Simulation summary

Crystal, Symmetry, Case, Method, Remark, Net spin moment of the cell [μB], Largest spin moment on one atom [μB]
A-site-ordered perovskite Cu3Fe4LaO12, -, "neutral La_Cu, 40 atoms/cell", HSE06, doubtful, 30, 3.880
RbNa5As2, Immm, "neutral Rb vacancy, 32-atom cell", TM, "doubtful: the moment doesn't fit the electron count, so bands are partly filled on this k-mesh", 0.595, 0.055
D03 Fe3Ga, Fm-3m, "Hg_Ga, x_Hg = 25%", LDA, -, 26.24, 2.506
RbNaMg2P2, P4mm, "Ba substituting for Rb, 1 in 8", SOGGA, doubtful, 0.498, 0.018
chalcopyrite silver thioaluminate, -, "Hg_Al, 1 of 8 replaced", r2SCAN, -, 0.930, 0.074
Cu6NbSe8Ta, I-4m2, "Sb_Se (next to 3 Cu and 1 Ta), 1 of 16 replaced", HSE06, doubtful, 0.000, 0.000
Cu2LiSe4Ta, P-42m, "As_Se, 1 of 16 replaced", PBEsol, "doubtful: the moment doesn't fit the electron count, so bands are partly filled on this k-mesh", 0.777, 0.139
In8PAs3Sb4, R3m, "neutral P interstitial, 48-atom cell", B1WC, -, 1, 0.299